Relaxed structures from a DFT study of the reaction O-H* + SiI4 → O-SiI3* + HI (first ligand exchange) on amorphous SiO2 with 4.1 OH per nm²

They can include metastable forms, forms that only their symmetry keeps from distorting, and reference structures, such as a clean host or a free molecule. Many lattices were held, and may come from another functional. Learned potentials proposed many of the starting structures, and made any amorphous part.

A slab (11 H, 3 I, 60 O and 30 Si atoms), relaxed in r2SCAN+rVV10 with the first 34 atoms held:
104
Lattice="12.0481 0 0 -0.1842 12.0409 0 0 0 27.5" pbc="T T F"
H 6.495 8.504 6
H 1.397 2.37 6.221
H 5.891 4.253 6.189
H 11.44 11.547 6.235
O 0.269 11.591 6.618
O 0.771 2.226 6.933
O 8.161 3.645 7.092
H 10.633 4.226 7.212
Si 6.606 3.958 7.436
Si 6.571 8.685 7.449
Si 0.771 0.764 7.654
O 7.192 10.182 7.743
H 2.94 4.14 7.884
Si 9.444 3.98 8.027
O 5.941 2.668 8.148
O 7.549 7.546 8.092
O 5.076 8.57 8.086
O 2.237 0.405 8.21
O 6.488 5.182 8.481
O 9.145 0.083 8.704
O 11.695 0.874 8.784
O 9.067 5.368 8.81
O 3.884 10.753 8.875
O 9.703 2.679 8.951
Si 7.654 6.183 8.968
Si 7.948 10.878 9
Si 3.326 0.06 9.347
Si 10.2 1.178 9.301
Si 4.285 9.267 9.312
O 8.806 9.659 9.647
O 2.968 8.441 9.835
O 6.863 11.426 10.101
O 5.329 9.28 10.562
O 2.308 11.819 10.685
Si 3.007 4.29 9.331
O 2.981 5.885 9.477
O 4.472 1.165 9.661
Si 5.366 2.518 9.672
O 4.382 3.751 9.989
O 1.801 3.569 10.146
O 7.324 6.42 10.538
Si 2.842 7.025 10.581
O 6.531 2.627 10.813
O 10.35 1.089 10.903
Si 9.207 9.473 11.21
O 1.401 6.815 11.304
O 10.701 9.987 11.468
O 11.734 3.266 11.572
O 4.133 7.028 11.578
Si 1.302 3.307 11.669
O 9.007 7.961 11.718
Si 7.113 11.487 11.703
O 9.051 3.174 11.781
Si 10.456 2.346 11.93
Si 4.959 8.402 11.91
O 7.961 0.86 12.045
Si 7.613 2.436 12.013
Si 7.657 7.088 11.965
Si 2.021 0.288 12.144
O 8.193 10.364 12.1
O 1.968 1.922 12.227
O 0.342 11.795 12.371
O 6.408 8.001 12.489
O 1.709 4.583 12.621
O 5.87 11.305 12.72
Si 1.189 6.124 12.763
O 3.961 9.259 12.843
Si 11.441 10.57 12.782
O 7.943 6.056 13.172
O 0.269 9.315 13.311
O 2.785 11.638 13.269
O 10.722 1.801 13.419
O 11.726 6.126 13.386
O 7.142 2.768 13.527
O 1.971 7.17 13.746
O 10.355 11.189 13.835
Si 3.385 10.288 13.954
Si 1.191 8.481 14.356
Si 5.97 11.27 14.372
Si 10.309 0.645 14.477
H 8.042 10.419 14.49
Si 8.235 6.473 14.727
O 8.762 0.946 14.831
O 9.714 7.165 14.773
O 6.236 0.726 14.932
Si 7.395 1.849 14.873
Si 11.223 6.645 14.855
O 2.293 9.521 14.884
O 7.159 10.264 14.852
O 4.594 10.666 14.936
H 7.061 8.38 15.132
O 7.128 7.437 15.36
O 0.141 7.832 15.414
O 8.306 5.111 15.621
O 11.255 0.649 15.78
O 11.269 5.403 15.916
I 1.845 3.331 16.015
H 7.489 3.698 16.061
H 9.13 4.983 16.109
O 7.297 2.749 16.189
H 11.132 1.336 16.446
Si 0.112 4.663 17.057
I 10.529 3.246 18.22
I 1.062 6.266 18.601

A slab (11 H, 3 I, 60 O and 30 Si atoms), relaxed in r2SCAN+rVV10 with the first 34 atoms held:
104
Lattice="12.0481 0 0 -0.1842 12.0409 0 0 0 27.5" pbc="T T F"
H 6.495 8.504 6
H 1.397 2.37 6.221
H 5.891 4.253 6.189
H 11.44 11.547 6.236
O 0.269 11.59 6.618
O 0.771 2.226 6.933
O 8.161 3.645 7.092
H 10.634 4.226 7.212
Si 6.606 3.958 7.436
Si 6.571 8.685 7.449
Si 0.771 0.764 7.654
O 7.192 10.182 7.744
H 2.94 4.14 7.884
Si 9.444 3.98 8.027
O 5.941 2.668 8.148
O 7.549 7.546 8.092
O 5.076 8.57 8.086
O 2.237 0.405 8.21
O 6.488 5.182 8.481
O 9.145 0.083 8.704
O 11.695 0.874 8.784
O 9.067 5.368 8.81
O 3.884 10.753 8.875
O 9.703 2.679 8.951
Si 7.654 6.183 8.968
Si 7.948 10.878 9
Si 3.326 0.06 9.346
Si 10.2 1.178 9.301
Si 4.285 9.267 9.312
O 8.806 9.659 9.647
O 2.968 8.441 9.835
O 6.863 11.426 10.101
O 5.329 9.28 10.562
O 2.308 11.819 10.685
Si 3.015 4.295 9.33
O 3.005 5.891 9.465
O 4.472 1.164 9.661
Si 5.367 2.515 9.672
O 4.385 3.748 9.991
O 1.805 3.588 10.15
O 7.32 6.419 10.536
Si 2.85 7.022 10.576
O 6.53 2.619 10.814
O 10.357 1.096 10.903
Si 9.2 9.468 11.212
O 1.406 6.798 11.286
O 10.693 9.987 11.481
O 11.733 3.284 11.558
O 4.134 7.029 11.581
Si 1.303 3.314 11.668
O 9.005 7.955 11.712
Si 7.113 11.488 11.705
O 9.046 3.181 11.775
Si 10.456 2.366 11.912
Si 4.962 8.402 11.912
O 7.975 0.858 12.04
Si 7.614 2.431 12.013
Si 7.656 7.081 11.966
Si 2.015 0.284 12.142
O 8.187 10.359 12.103
O 1.955 1.918 12.214
O 0.336 11.788 12.377
O 6.41 8 12.49
O 1.706 4.579 12.637
O 5.87 11.321 12.726
Si 1.181 6.126 12.752
O 3.968 9.262 12.847
Si 11.435 10.564 12.793
O 7.938 6.044 13.167
O 0.244 9.312 13.346
O 2.769 11.631 13.272
O 10.73 1.822 13.404
O 11.719 6.14 13.36
O 7.144 2.758 13.526
O 1.973 7.171 13.727
O 10.353 11.205 13.848
Si 3.376 10.282 13.958
Si 10.297 0.671 14.443
Si 1.179 8.458 14.368
Si 5.964 11.274 14.38
H 8.023 10.389 14.49
Si 8.24 6.458 14.726
O 9.698 7.204 14.735
O 8.769 0.953 14.838
Si 11.19 6.623 14.844
Si 7.394 1.859 14.885
O 2.288 9.504 14.883
O 7.14 10.252 14.856
O 4.581 10.68 14.939
O 6.249 0.724 14.952
H 7.026 8.33 15.141
O 7.104 7.388 15.364
O 0.148 7.778 15.421
O 8.37 5.107 15.624
O 11.246 0.772 15.747
I 1.716 2.949 15.903
H 9.28 4.95 15.937
O 11.091 5.358 15.863
H 11.849 4.768 15.992
H 7.56 3.71 16.071
O 7.307 2.77 16.188
Si 0.109 1.384 16.916
I 1.15 11.611 17.945
I 10.734 2.566 18.485

A slab (11 H, 3 I, 60 O and 30 Si atoms), relaxed in r2SCAN+rVV10 with the first 34 atoms held:
104
Lattice="12.0481 0 0 -0.1842 12.0409 0 0 0 27.5" pbc="T T F"
H 6.495 8.504 6
H 1.397 2.37 6.221
H 5.891 4.253 6.189
H 11.44 11.547 6.235
O 0.269 11.591 6.618
O 0.771 2.226 6.933
O 8.161 3.645 7.092
H 10.633 4.226 7.212
Si 6.606 3.958 7.436
Si 6.571 8.685 7.449
Si 0.771 0.764 7.654
O 7.192 10.182 7.743
H 2.94 4.14 7.884
Si 9.444 3.98 8.027
O 5.941 2.668 8.148
O 7.549 7.546 8.092
O 5.076 8.57 8.086
O 2.237 0.405 8.21
O 6.488 5.182 8.481
O 9.145 0.083 8.704
O 11.695 0.874 8.784
O 9.067 5.368 8.81
O 3.884 10.753 8.875
O 9.703 2.679 8.951
Si 7.654 6.183 8.968
Si 7.948 10.878 9
Si 3.326 0.06 9.347
Si 10.2 1.178 9.301
Si 4.285 9.267 9.312
O 8.806 9.659 9.647
O 2.968 8.441 9.835
O 6.863 11.426 10.101
O 5.329 9.28 10.562
O 2.308 11.819 10.685
Si 3.021 4.3 9.328
O 3.023 5.896 9.448
O 4.472 1.164 9.66
Si 5.362 2.515 9.667
O 4.39 3.751 9.99
O 1.817 3.595 10.154
O 7.312 6.429 10.529
Si 2.853 7.017 10.569
O 6.526 2.608 10.811
O 10.334 1.09 10.905
Si 9.204 9.473 11.215
O 1.409 6.772 11.267
O 11.734 3.275 11.525
O 10.679 10.015 11.516
O 4.14 7.023 11.572
O 9.035 3.18 11.743
Si 1.303 3.315 11.668
O 9.002 7.961 11.712
Si 7.103 11.479 11.701
Si 10.452 2.375 11.899
Si 4.961 8.398 11.912
Si 7.611 2.437 12
Si 7.657 7.081 11.96
Si 2.008 0.282 12.145
O 7.932 0.854 12.101
O 8.184 10.361 12.106
O 1.954 1.919 12.221
O 0.325 11.804 12.39
O 6.41 7.996 12.497
O 1.695 4.573 12.649
Si 1.169 6.126 12.745
O 5.847 11.253 12.691
Si 11.404 10.604 12.838
O 3.961 9.245 12.853
O 7.945 6.014 13.127
O 11.708 6.148 13.336
O 2.765 11.615 13.266
O 10.704 1.87 13.4
O 0.193 9.349 13.41
O 7.158 2.8 13.522
O 1.954 7.198 13.697
O 10.32 11.279 13.878
Si 3.357 10.264 13.96
Si 5.962 11.199 14.336
Si 1.147 8.455 14.383
H 7.992 10.254 14.362
Si 10.341 0.749 14.502
Si 8.275 6.349 14.7
O 9.703 7.127 14.741
Si 7.382 1.846 14.828
O 7.145 10.198 14.825
O 6.297 0.669 14.855
Si 11.208 6.553 14.862
O 2.272 9.495 14.89
O 4.575 10.664 14.934
O 8.828 1.138 14.976
H 7.007 8.157 15.187
I 3.827 3.417 15.371
O 7.116 7.218 15.398
O 0.143 7.735 15.429
O 8.543 4.97 15.508
O 11.365 0.793 15.746
H 7.833 4.375 15.79
O 11.289 5.272 15.842
H 10.417 4.877 16
O 7.032 2.785 16.127
H 11.516 1.625 16.2
Si 5.626 2.992 16.963
I 5.167 1.016 18.293
I 5.982 4.926 18.377
